With r²SCAN, we obtain for CuCa₂Se₃ in P3m1, no. 156 a V/N of 24.0 Å^3/atom.
Calculations on SnPd₆Ni in Fm3̄m, no. 225 with GGA-PBEsol yield a V/N of 14.7 Å^3/atom.
With r²SCAN+U, we obtain for TiLa₃O₆ in Cmc2₁, no. 36 a V/N of 16.1 Å^3/atom.
Calculations on Fe₃LaO₆ in Pna2₁, no. 33 with r²SCAN+U+rVV10 yield a V/N of 12.2 Å^3/atom.